Calculated properties

MoHf2C3 [P63mc, #186] by GGA-PBEsol => volume 14 Å³/atom
NbZrSi2O8 [I-4m2, #119] by MACE-MPA-0 (machine-learned potential) => bulk modulus 197 GPa